La2Pt [I4/mcm] (on the lattice of La2Ni) was studied in vdW-DF-cx, where its DOS near EF (about ±0.2 eV) equals 1.051 states/eV per atom.